r2SCAN gives tetragonal TaMo in P4/nmm, tetragonal (4 + 4 superlattice) a V/N of 16.8 A^3/atom.
PBEsol predicts that tetragonal Ga₂AlN₃ in I4̄m2, tetragonal (+0.5% biaxial strain in the (001) plane) has a V/N of 11.1 A^3/atom.